Calculated properties

Crystal	Symmetry	Method	Result
LiSr2AtO6	C2/m	r2SCAN	⟨q_Bader⟩(Li) 0.92 e; ⟨q_Bader⟩(Sr) 1.65 e; ⟨q_Bader⟩(At) 3.29 e; ⟨q_Bader⟩(O) -1.25 e
Zn2GaAsO6	C2/c	r2SCAN	⟨q_Bader⟩(Zn) 1.36 e; ⟨q_Bader⟩(Ga) 2.00 e; ⟨q_Bader⟩(As) 2.86 e; ⟨q_Bader⟩(O) -1.26 e
Zr6TiAl5	Immm	r2SCAN	⟨q_Bader⟩(Zr) 0.66 e; ⟨q_Bader⟩(Ti) 0.50 e; ⟨q_Bader⟩(Al) -0.90 e
Fe2Co2Ni3	C2/m	r2SCAN	⟨q_Bader⟩(Fe) 0.37 e; ⟨q_Bader⟩(Co) -0.05 e; ⟨q_Bader⟩(Ni) -0.21 e